DFT results

formula  symmetry  system  method  remark  result
tetragonal HfRu2Sb  P4/mmm  -  GGA-PBEsol  -  stiffness matrix element C13 165.0 GPa; stiffness matrix element C33 327.3 GPa; stiffness matrix element C44 84.49 GPa; direction-averaged Drude plasma frequency 3.726 eV; ωp (basal plane) 2.758 eV; ħω_p,c 5.142 eV
L10 MnPd  P4/mmm  -0.75% uniaxial strain along [110]  LDA (VWN)  -  net magnetic moment μ 0.0 μB per atom
trigonal LiScTe2  P3m1  -  RPA@r2SCAN  doubtful: it includes the strain energy of another functional's geometry  enthalpy of formation -1.3 eV/atom
cubic NbPt3  Pm-3m  -  AM05  -  frequency of the lowest Γ-point optical mode (negative values denote imaginary frequencies) 109.8 1/cm
orthorhombic BaSi  Cmcm  -  HSE  -  electronic density of states near the Fermi level (within about 0.2 eV) 0.169 states/eV per atom
tetragonal Fe4Si3Zr  P4/mmm  -  SevenNet-0 (machine-learned potential)  -  stiffness matrix element C44 74.69 GPa; VRH Poisson's ratio 0.378; polycrystalline longitudinal sound velocity 7.180 km s⁻¹; S-wave velocity of the polycrystalline material 3.183 km s⁻¹; elastic-constant Debye temperature TD 468.4 K
hexagonal C2SiTi  P63mc  -  GGA-PBEsol  -  elastic-constant Debye temperature TD 679.3 K
tetragonal CaIr2Zr  P4/mmm  -  AM05  doubtful  electronic density of states near the Fermi level (within about 0.2 eV) 0.378 states/eV per atom; mean magnitude of the group velocity on the Fermi surface 5.321 10⁵ m/s